formula	space group	method	remark	lowest phonon frequency ω_min (imaginary shown as negative) [cm-1]	phonon cutoff frequency [cm-1]
orthorhombic yttrium sulphate	#60	DFT-r2SCAN	has imaginary modes	-20	1274
monoclinic C6H3F3	#15	r2SCAN+rVV10	has imaginary modes	-30	3224